Simulation summary

Q: What does r2SCAN ΔSCF on r2SCAN+rVV10 geometries give for a surface Sr atom (bonded to 12 O; 1.8 Å below the surface's top heavy atom; one of 8 alike) of bare tetragonal SrTiO3(001), TiO2-ended (remark: its lab check passed, but had no case like this; the real surface's full reconstruction is left out; its calibration, in a metal, may not carry over)?
A: The core-level Sr 3d5/2 binding energy (from the vacuum level, calibrated to one measured line) is 137.71 eV.